Calculated properties

wurtzite aluminum nitride, Al vacancy complexed with a S-for-N substitution, charge +1, spin 3/2, about Cs symmetry, nucleus: N with 3 Al at 1.88 to 1.90 Å, with the most spin, mean of 3 alike by r²SCAN on HSE06 geometries (remark: the ground state is unsure) => ¹⁴N nuclear quadrupole coupling constant 5.24 MHz, net spin within the atom's Voronoi cell 0.792 electrons
vanadium mononitride (P-6m2, no. 187), Ti-for-vanadium substitution, rich limits set by the pure elements or spontaneous vacancies, ignoring other compounds by PBEsol on r²SCAN geometries (remark: not checked against measurements) => defect formation energy of dissolved Ti, V-rich chemical potentials, bulk Ti reference -0.21 eV, defect formation energy of dissolved Ti, N-rich chemical potentials, bulk Ti reference -2.97 eV
corundum (aluminium oxide), N-for-O substitution, net spin 0 μB at charge +3 and 1 μB at charge +2 by r²SCAN (remark: it has rearranged away from the named sites; one charge would lose its carrier to a band; such barriers missed their lab check, and real ones can be far lower) => height of the crossing point above the initial-state minimum in the configuration coordinate diagram, hole capture at q = +2 0.89 eV
2H-WSe2 (P63/mmc), Hf on W's site by HSE => zero-phonon line for electron capture in charge state -1 0.76 eV, relaxation energy for electron capture in charge state -1 0.02 eV, emission maximum assuming radiative electron capture by a center of charge -1 0.74 eV, PL band width W(300 K) for electron capture by the -1 state 0.07 eV
TiN/Al0.67Sc0.33N/TiN stack in short circuit ((0001)-oriented wurtzite film, Ti-terminated (111) electrodes), 8 cation planes thick, ordered alloy with zigzag chains of the rarer cation, rock-salt TiN strained to fit the film, abrupt single-domain model, with Hf in place of all the outermost cations at its top interface, polarized away from the top interface by LDA on r²SCAN+rVV10 geometries (remark: the same calculation in HSE06 missed its lab check; the electrode is strained by up to 5.6%) => n-type SBH (polarization away from the interface) 0.52 eV, n-type SBH (polarization into the interface) 1.49 eV, hole Schottky barrier height with polarization pointing away from the interface 2.37 eV, hole injection barrier at the electrode to which the polarization points 1.40 eV
monoclinic (P21/c) Hf0.5Zr0.5O2 with La on 6.25% and Ce on 3.12% of cation sites and compensating vacancies on 1.56% of O sites, stress-free, one quasi-random Zr15Hf14La2CeO63 cell by r²SCAN (remark: not checked against measurements) => relative energy with respect to the ferroelectric Pca2_1 phase -22.0 meV per formula unit
reaction 3 RhCl(PF3)2(g) + 11/4 Si2H6(g) → Rh3Si4(s) + 6 PF3(g) + 3/2 SiCl2(g) + 33/4 H2(g) by CCSD(T) with measured sublimation enthalpies and rev-vdW-DF2's formation energy of the solid => reaction enthalpy ΔH at T = 298 K -7.41 eV
amorphous InGaZnO4 cooled from the melt at 270 K/ps, O atom (bonded to 1 In and 2 Zn; 3.77 Å from the defect) at two interstitial H from a split H2 (charge 0; as one H on metal and a hydroxyl; the metals nearest to either H are Zn at 1.7 Å, In at 2.1 Å, Zn at 2.5 Å, Zn at 2.5 Å and In at 2.7 Å) by LAK on r²SCAN geometries (remark: such values missed their lab check; a learned potential made the glass) => ¹⁷O quadrupole coupling constant (C_Q) -2.97 MHz
SiH3 adsorbed on Co/Si-terminated CoSi(100) precovered with 1.9 (EtCp) per nm², 1.56 nm² cell by optB88-vdW//rev-vdW-DF2 (remark: the same calculation in rev-vdW-DF2 missed its lab check on clean surfaces; the clean surface's cell may differ in width) => adsorption energy relative to that on the clean surface (positive = destabilized) -0.14 eV
rutile (titania), Cu-for-Ti substitution, net spin 5 μB at charge +2 and 4 μB at charge +1, in a metastable form at charge +1 by DD-r²SCAN (remark: the same atoms are lower as another defect; depends on the cell's size; the host itself traps this carrier about as well) => (+1/+2) double donor level above the valence band 0.44 eV, (+1/+2) double donor level below the conduction band 3.04 eV
CCCH2CC(O)O adsorbed on the Ir (100) facet by r²SCAN+rVV10//rev-vdW-DF2 (remark: the same calculation in rev-vdW-DF2 missed its lab check) => formation energy E_f with respect to gaseous CH4, H2O and H2 6.03 eV
a-In–Ga–Zn–O with cation ratio In:Ga:Zn = 3:1:1, O atom (bonded to 4 In; to 3 In without the defect; 2.70 Å from the defect) at interstitial H (charge -1; as H on metal; nearest metals In at 1.8 Å, In at 2.2 Å, In at 2.8 Å, Ga at 3.6 Å and In at 3.6 Å) by r²SCAN (remark: not checked against measurements; a learned potential made the glass; the structure isn't a minimum in HSE06; usually not the lowest form at this charge; includes a lasting rearrangement of the glass; without the cell's charged background, about 0.2 eV higher per unit of positive charge; with the core hole its sign may differ) => initial-state O 1s binding energy relative to the average for oxygen in the defect-free film -0.89 eV, O 1s binding energy shift in the initial-state approximation, relative to the same atom without the defect 0.04 eV
single Sn atom adsorbed at the B step edge (triangular microfacet) of Rh(111) by GGA-PBEsol (remark: the same calculation in r2SCAN+rVV10 missed its lab check on metal adatoms) => energy change on adsorbing a free atom at the step's foot (negative if bound) -5.861 eV
monoclinic ZrO2 (P21/c), N on O's site next to Ti on Zr's site, charge +2, at a 3-fold site of O, C1 symmetry, local vibrational mode: the only one, mainly a stretch of O-N by r²SCAN (remark: its lab check passed, but had no case like this) => harmonic wavenumber ν̃ 1011 cm^-1, localised-mode wavenumber in the harmonic approximation for ¹⁵N rather than ¹⁴N on the defect's N site 992 cm^-1, harmonic frequency ω with an O atom 1.37 Å away from the defect's N labeled as ¹⁸O instead of ¹⁶O 985 cm^-1
bare α-quartz SiO2(0001) reconstructed with surface Si-O-Si bridges, band of the rock of CH3 bonded to Si (mixed with the antisymmetric Si-C stretch of CH3 bonded to Si; the 2nd highest in wavenumber of 3 such; 2 modes per cell) at the reacting site after the step SiMe3(NMe2) → SiMe3* + NMe2*, 1.4 nm² cell by rev-vdW-DF2 (remark: not checked against measurements; the product may have lower forms) => I_IR per cell (E ⊥ surface) 2.7 km/mol
gas-phase dissociative electron attachment e⁻ + Hf(NHMe)(NMe2)3 → Hf(NHMe)(NMe2)2 + NMe2⁻ by r²SCAN-D4//ωB97X-D3(BJ) (remark: not checked against measurements) => 0 K thermochemical threshold energy 3.40 eV
a-In–Ga–Zn–O with cation ratio In:Ga:Zn = 1:3:6, O atom (bonded to 1 In, 1 Ga and 1 Zn; 3.21 Å from the defect) at an O vacancy holding one H (charge +1; as H on metal; the missing O was bonded to 1 Ga and 2 Zn; nearest metals Zn at 1.8 Å, Ga at 1.8 Å, Ga at 2.8 Å, Zn at 2.9 Å and Zn at 3.4 Å) by r²SCAN (remark: such values missed their lab check; a learned potential made the glass) => ¹⁷O quadrupole coupling constant (C_Q) 4.90 MHz, asymmetry η_Q of the quadrupole coupling tensor 0.71
HZO (Pc, no. 7), Sc-for-Hf substitution complexed with an Al-for-Hf substitution, polar orthorhombic phase, Hf and Zr in alternate (001) planes, charge -1, spin 1/2, about C1 symmetry, nucleus: O with 1 Al at 1.99 Å, 1 Hf at 2.05 Å and 1 Zr at 2.19 Å, 2.33 Å from the atom with the most spin by PBEsol on HSE06 geometries (remark: this charge is never the stable one) => ¹⁷O Fermi contact term -32.2 MHz, ¹⁷O anisotropic HFCC A_aniso (A∥ = A_iso + 2A_aniso) -38.3 MHz, electric quadrupole interaction constant eQV_zz/h of O-17 -2.97 MHz, net spin within the atom's Voronoi cell 0.245 electrons
As dangling bond (backed by two Ga and one Al) with added SH near the interface of Al2O3 on As-terminated GaAs(001), 1.0 Å into the GaAs from interface 2, the lower As-terminated (001) face of GaAs against Al2O3 by HSE (remark: one site in one model; the site was built around H, so may be tight; a lower structure may be missing; the passivant also bonds to other atoms; not checked against measurements) => binding energy relative to the gas-phase SH radical (positive when bound), Fermi energy at the VBM of GaAs 0.50 eV, binding energy of SH relative to the free radical (positive = bound), Fermi energy at the GaAs gap centre 1.12 eV, E_b (positive = bound) vs. free SH radical, E_F = E_CBM of GaAs 1.42 eV
initially clean Si(111)-(2×2) adatom–rest-atom surface after adsorption of 2.6 F atoms per nm², reaction HF(g) → F(surface) + 1/2 H2(g), 1.53 nm² cell by RPBE//r²SCAN+rVV10 (remark: r2SCAN+rVV10 missed its lab check on metals; a rebuilt layer, which a real surface needn't reach) => mean energy of reaction for building up this coverage from zero -1.76 eV
amorphous InGaO_x (In/Ga = 1/5), Ga atom (bonded to 4 O at 1.84 to 1.87 Å), defect-free, quenched sample 7 by r²SCAN (remark: such values missed their lab check; a learned potential made the glass) => ⁷¹Ga quadrupolar coupling constant C_Q -10.8 MHz, asymmetry η_Q of the quadrupole coupling tensor 0.72
WO3 glass, reaction W-O + H2S → W-SH + H-O of one molecule with one W-O bond, at one 1.7 Å bond picked for a low product, with the attacked W bonded to 4 O, and the leaving O to 1 W by r²SCAN+rVV10 (remark: this method missed its lab check on reaction energies; a learned potential made the glass; its cells are open ones, with large voids; the search is unsure in glasses with a metal; the attacked bond doesn't fully break) => energy change on reaction, starting from the free gas and the gas-free glass (negative when favoured) -0.96 eV
excess nitrogen atom in a-Ru37Ta37N26, in one cell, at the most stable site, with nearby atoms Ta 1.97, Ta 2.02, Ta 2.04, Ru 2.24, Ru 2.27 Å away, without zero-point energy by RPBE on rescaled r²SCAN geometries (remark: not checked against measurements; a learned potential made the glass) => solution energy E_sol at the lowest-energy site (per atom, referenced to N2 gas) -0.55 eV
Mo(CH2CHCH2)4 + SiH4 → Mo(CH2CHCH2)3(SiH3) + CH3CHCH2 (silylation, gas phase) by transition-state theory with Eckart tunneling on ωB97M-V//ωB97X-D3(BJ) (remark: not checked against measurements; part of the path wasn't followed, so the barrier may be higher) => common logarithm of the limiting high-pressure reaction probability per collision at 100 °C -18.3, common logarithm of the limiting high-pressure reaction probability per collision at 200 °C -15.2, common logarithm of the limiting high-pressure reaction probability per collision at 300 °C -13.1, common logarithm of the limiting high-pressure reaction probability per collision at 400 °C -11.6
hydroxylated bixbyite Y2O3(111) surface with 3.1 bridging OH/nm², band of the symmetric Mo-O stretch of O bonded to Mo and Y (one mode per cell) at the reacting site after the step O-H* + MoO2Cl2 → O-MoO2Cl* + HCl, 1.9 nm² cell by GGA-PBEsol (remark: not checked against measurements; the product may have lower forms; rough, from few k-points) => infrared band strength per cell, summed over the two in-plane axes 21 km/mol
a-In–Ga–Zn–O with cation ratio In:Ga:Zn = 2:3:1, O atom (neighbours Ga at 1.84 Å (which has 4 O), In at 2.20 Å (6 O), In at 2.21 Å (5 O)), defect-free, quenched sample 6, 1 eV broadening, energy scale calibrated to ZnO's measured peak by LAK with a full core hole on r²SCAN geometries (remark: not checked against measurements; a learned potential made the glass) => O K-edge σ_abs at peak 1 of 5 1.21 Mb, oxygen K-edge photoabsorption cross section at peak 2 of 5 0.84 Mb, maximum cross-section of the 3rd of 5 peaks in the O K-edge absorption spectrum 0.51 Mb, cross section at the 4th of 5 maxima in the O K-edge XANES 0.38 Mb, cross section at the 5th of 5 maxima in the O K-edge XANES 0.35 Mb
amorphous GaZnO_x (Ga/Zn = 1/5), Zn atom (bonded to 4 O; 2.43 Å from the defect) at interstitial H (charge +1; as a hydroxyl; nearest metals Zn at 2.4 Å, Ga at 2.5 Å, Zn at 2.6 Å, Zn at 2.6 Å and Zn at 2.8 Å) by LAK on r²SCAN geometries (remark: such values missed their lab check; a learned potential made the glass; includes a lasting rearrangement of the glass) => ⁶⁷Zn NQCC (C_Q) -23.6 MHz
beta-Ga2O3 (C2/m), Mg on Ga's site next to Sn on Ga's site, charge 0, on the Ga site with 6 O at 1.94 to 2.07 Å by r²SCAN (remark: such values missed their lab check) => initial-state O 1s core-level shift ΔE_B with respect to the perfect crystal for the atom at 1.3 Å from the defect centre -0.15 eV, initial-state O 1s core-level shift ΔE_B with respect to the perfect crystal for the atom at 1.5 Å from the defect centre 0.02 eV, O 1s binding energy shift from the defect-free crystal in the initial-state approximation, for one atom 2.5 Å from the defect centre (lower value of 2 site types at this distance) -0.64 eV, initial-state O 1s core-level binding energy shift relative to the pristine crystal for an atom 2.5 Å from the defect center (higher value of 2 inequivalent site types at that distance) -0.48 eV, O 1s binding energy shift from the defect-free crystal in the initial-state approximation, for one atom 2.6 Å from the defect centre (lower value of 2 site types at this distance) 0.29 eV, initial-state O 1s core-level binding energy shift relative to the pristine crystal for an atom 2.6 Å from the defect center (higher value of 2 inequivalent site types at that distance) 0.39 eV
ruthenium monosilicide (Pm-3m, no. 221), vacancy-mediated migration of Zn, on Ru's site, paired with a vacancy of Ru by PBEsol on r²SCAN geometries (remark: not checked against measurements; an upper bound; activation energies built on it missed their lab check) => migration barrier in all three dimensions 3.74 eV, peak energy of the highest impurity–vacancy exchange step, measured from the most strongly bound impurity–vacancy pair 1.13 eV
4H-SiC(0001), with one H on each top Si atom, after replacing 3.1 H per nm² by I, 0.98 nm² cell by r²SCAN+rVV10 (remark: from a provisional projection; on the hexagonally stacked one of this polytype's two terraces) => ICOHP(I-Si), mean for added I bonded to 1 Si -5.42 eV, ⟨ICOBI⟩(I–Si), added I, CN_Si = 1 0.89
amorphous In-Ga oxide (In:Ga = 3:1), metal atom (of those within 4 Å) whose 1s level changes most at an O vacancy (charge +2) by r²SCAN ΔSCF (remark: not checked against measurements; a learned potential made the glass; without the cell's charged background, about 0.2 eV higher per unit of positive charge; some sites aren't minima in HSE06; some sites include a lasting rearrangement of the glass) => Ga 2p binding energy minus its mean value in the defect-free film (averaged over 8 Ga sites) 0.14 eV, lowest Ga 2p chemical shift from the mean gallium binding energy in the defect-free film (8 sites where the atom is gallium) -0.62 eV, Ga 2p chemical shift with respect to the average Ga 2p binding energy in the defect-free film, highest of 8 sites where that atom is gallium 0.55 eV, avg. ΔBE(Ga 2p) (5 sites bonded to 4 O, vs. mean Ga BE of the defect-free film) 0.16 eV, avg. ΔBE(Ga 2p) (3 sites bonded to 5 O, vs. mean Ga BE of the defect-free film) 0.12 eV, In 3d binding energy minus its mean value in the defect-free film (averaged over 27 In sites) 0.38 eV
uncovered (110) face of tantalum, O atom (in ORu; bonded to Ru, and to 2 Ta of the surface) of reacted RuO4 (split into ORu (on Ta) and 3 × O (on Ta)), coverage 0.81 per nm² by RPBE ΔSCF on r²SCAN+rVV10 geometries (remark: its lab check passed, but had no case like this; other products may be lower) => O 1s binding energy (referenced to the Fermi level, calibrated to one measured line) 530.57 eV